Simulation summary

Compound  Space group  Functional  Formation energy [eV/atom]
ZrBi  Fm-3m  r²SCAN+rVV10  -0.30
ordered Mg0.5Cd0.5Se  Pmn21, #31  r²SCAN+rVV10  -1.09
K3Nb(O2)4  I-42m  r2SCAN  -1.54
Zr5ScN4  C2/m, #12  PBEsol  -1.59